DFT results

Task: estimate the r2SCAN+rVV10 result for Rh (111)/Sn-terminated orthorhombic perovskite-structured CaSnO3 (010) (remark: this method failed a lab check: a work of adhesion's change between two substrates).
Answer: ideal work of separation (W_sep) 2.20 J/m^2, adhesion work (no more than twice the surface energy of the metal) 2.20 J/m^2 and contact angle 100 deg

Q: What does r2SCAN meta-GGA give for Te in place of Si at the interface of NiSi(100) on Si(111) (1.3×10¹⁴ per cm²) (remark: the contact is strongly strained; the reference site may not be converged; an idealized interface; this method failed its lab check)?
A: The solute segregation energy ΔE_seg referenced to a bulk-like site in Si is -1.48 eV, the energy to transfer the dopant from the NiSi interior to the interface is -1.29 eV and the impurity energy in bulk NiSi relative to bulk silicon is -0.19 eV.